Within HSE06@PBE, AgH4InO4 (P2/m) is found to have a calculated E_gap of 2.09 eV.
Sc2In3YN6 (Cm) was studied in PET-OMat-S (machine-learned potential), where its G_VRH equals 91.44 GPa and its aggregate Young's modulus Y (VRH) equals 230.7 GPa.